According to r²SCAN, germanium carbide (R-3m) has a volume per atom of 12.3 Å³/atom. At the PBE level, the (10-10) surface of Rb2SnF6 (P-3m1) (10.7 Å film) shows an average nearest-neighbour interatomic distance of 2.211 Å, a slab thickness between the outermost nuclei of 8.738 Å and a minimum distance between any two atoms of 1.992 Å. According to rev-vdW-DF2, a substitutional gallium impurity at the germanium site in Ge2As2Te5 (P-3m1) (1-in-8 replacement) (remark: doubtful) has a substitution energy E_sub of -0.24 eV. According to PBE, the (11-20) face of ScCuTe2 (P3m1) (6.4 Å thick) has a surface energy of 0.43 J/m^2. According to PBE, the (11-20) face of TaMoN2 (P6_3/mmc) (4.4 Å thick) has a surface energy of 2.66 J/m^2. According to LDA, the (001) face of tetragonal tungsten silicide (11.7 Å thick) has a vacuum work function of 4.64 eV. Experiment gives WSi2 (I4/mmm) a work function of 4.7 eV (approximate mid-value of reported values). According to PET-OMat-S (machine-learned potential), a neutral germanium monovacancy in GeSiC2 (R3m) (28 atoms per supercell, pure elements as reference) has an E_form of 4.68 eV. At the r²SCAN level, a substitutional lead impurity at the aluminum site (site 1 of 2) in YTiAl2O6 (R3) (12.5% Pb doping) shows an a of 5.229 Å, a lattice parameter c of 13.66 Å, an average distance from the dopant site to its 6 nearest neighbors of 2.415 Å and a volume change per atom of 4.956 %. At the PBEsol level, the (110) face of Li3Cd (Fm-3m) (7.0 Å thick) shows an average DOS within approximately ±0.2 eV of the Fermi level of 0.585 states/eV per atom. According to r²SCAN, a substitutional molybdenum impurity at the titanium site in Ti2Cu (I4/mmm) (1-in-18 replacement) has an average DOS within approximately ±0.4 eV of the Fermi level of 0.827 states/eV per atom. At the PBEsol level, a neutral palladium monovacancy in PdAu3 (I4/mmm) (cell size N_atoms = 32) shows a mean outward displacement of first-shell atoms from the defect site of -0.033 Å and a maximum change in position of a host atom of 0.035 Å. According to PET-OMat-S+D3(BJ) (machine-learned potential), In3Al2GaS3Se3 (Cm) has a volume per atom of 25.1 Å³/atom. At the PBE+D3(BJ) level, a substitutional scandium impurity at the hafnium site in 1T-hafnium(IV) sulfide (P-3m1) (+3% (0001) epitaxial strain, dopant fraction 1/9) (remark: doubtful) shows a total spin moment per cell of 0.686 μ_B and a highest spin moment of any atom of 0.030 μ_B. According to MACE-MPA-0+D3(BJ) (machine-learned potential), In5P2AsSb2 (R3m) has a lowest Γ-point phonon frequency excluding acoustic modes (imaginary reported as negative) of 23.39 1/cm. At the PBEsol level, an ultrathin sheet of Ta3Br4Cl4 (remark: doubtful) shows a vacuum work function of 4.07 eV. According to PBEsol, K3RbH4 (Pm-3m) has a heat of formation of -0.20 eV/atom. According to PBEsol, the (010) face of HfTiN (Cmmm) (11.2 Å thick) has an average nearest-neighbour interatomic distance of 2.114 Å, a slab thickness between the outermost nuclei of 10.33 Å and a minimum distance between any two atoms of 2.069 Å. According to LDA, a sheet of LaNbN2Cl2 (R3m) (2 layers) (remark: doubtful) has a CBM depth below vacuum of 5.90 eV. According to LDA, the (111) face of fcc metallic silver (12.0 Å thick) has a surface energy of 1.37 J/m^2. As measured, Ag (Fm-3m) has a mean surface energy of 1.14 J/m² (crystal-vapor). According to rev-vdW-DF2, an ultrathin sheet of InGaS2 (R3m) (2L) (remark: doubtful) has an IP of 6.53 eV. According to r²SCAN, the (11-20) face of Ga2PAs (R3m) (3.9 Å thick) (remark: doubtful: it includes the strain energy of another functional's geometry) has a surface energy of 0.62 J/m^2. At the PBEsol level, the (010) face of iron arsenide sulfide (P2_1/c) (14.0 Å thick) (remark: doubtful) shows an IP of 4.77 eV. At the PBEsol level, a neutral Cu interstitial in Li2ZrF6 (P-31m) (27-atom cell) shows a maximum change in position of a host atom of 0.499 Å. According to PBEsol, an ultrathin sheet of Hf2Zr2TeS4Se3 has a vacuum work function of 5.12 eV. At the vdW-DF-C09 level, the (110) face of rocksalt tantalum(IV) carbide (Fm-3m) (9.4 Å thick) shows a vacuum work function of 3.93 eV. As measured, TaC (Fm-3m) has a work function of 3.8 eV. According to PBEsol, a neutral oxygen monovacancy (site 2 of 6) in HfZr3O8 (Amm2) (24 atoms per supercell, pure elements as reference) has an E_form of 6.01 eV. According to HSE03, the (10-10) surface of wurtzite AlAs (P63mc) (3.5 Å film) has a calculated energy gap of 3.00 eV. In experiments on bulk AlAs (F-43m), the band gap is 2.16 eV (298 K). At the PBEsol level, Co substituting for Cr in CuCr2S4 (I41/amd) (1 in 8) shows a substitution energy E_sub of 0.72 eV. According to PET-MAD-S 1.6+D3(BJ) (machine-learned potential), Al2AsSb (Cm) has a volume per atom of 25.8 Å³/atom. According to MACE-MPA-0 (machine-learned potential), Pt4Ag4Mg3Pb (Pmm2) has a highest Γ-point phonon frequency of the simulation cell of 261.6 1/cm. At the PBEsol level, a neutral germanium monovacancy in GeSb2Se4 (R-3m) (cell size N_atoms = 28) shows a mean outward displacement of first-shell atoms from the defect site of -0.051 Å and a maximum change in position of a host atom of 0.646 Å. At the SevenNet-l3i5 (machine-learned potential) level, the (10-10) face of hcp palladium (P6_3/mmc) (9.4 Å thick) shows a surface energy of 1.03 J/m^2. In the lab, Pd (fcc, Fm-3m) shows a mean surface energy of 2.1 J/m².